Calculated properties

- Al(CH2CHCH2)(CH3) adsorbed on Al/Ni-terminated NiAl(110): rev-vdW-DF2 d_min(Al–Ni), adsorbate Al to surface Ni 2.44 Å, minimum Al-Al bond length between adsorbate and surface 2.89 Å, d_min(C–Al), adsorbate C to surface Al 2.35 Å, longest carbon-carbon bond length in the adsorbate 1.43 Å, longest Al-C bond length in the adsorbate 2.09 Å
- Al(CH3)3 adsorbed on the bare Ni(111) surface, associative (non-dissociative) adsorption at 1.20 nm⁻²: rev-vdW-DF2 (remark: at best metastable, as a reacted form is lower in r2SCAN+rVV10) d_min(Al_ads-Ni_surf) 2.37 Å